Computed values

GaN (0001) growth surface, 2×2, with N adatoms and H surface coverage, neutral Sn atom on Ga's site, surface supercell of 1.05 nm²; HSE06-D3(BJ)//r2SCAN+rVV10 (remark: r2SCAN+rVV10 missed its lab check; the dopant has lost some of that site's bonds; the polar slab has an unscreened field); E_seg (atomic layer 5 → 3, negative if favorable) -1.10 eV
H-covered 4H-SiC(000-1), neutral N atom on C's site, 0.98 nm² cell; r2SCAN+rVV10 (remark: this method missed its lab check); E_seg (atomic layer 5 → 3, negative if favorable) 0.12 eV; segregation energy from the fifth atomic layer to the top atomic layer, with that site's H gone to the gas as ½ H2 (negative if favourable) -1.54 eV